{"formula": "PbHgSSe", "sg": "R3m", "xc": "GGA-PBEsol", "ΔEf [eV per atom]": -0.31}
{"formula": "C15 SrIr2", "xc": "GGA-PBE", "remark": "doubtful: it includes the strain energy of another functional's geometry", "ΔEf [eV per atom]": -0.23}